Computed values

With PBEsol ΔSCF on r2SCAN geometries, we obtain for rhodium replacing germanium (Rh$_\text{Ge}$) in rutile GeO$_2$ (charge -1, atom: Ge with 6 O at 1.84 to 1.92 Å, 2.9 Å from the defect) (remark: such values missed their lab check) a core-level Ge 2p binding-energy shift (relative to the perfect crystal) of -0.58 eV.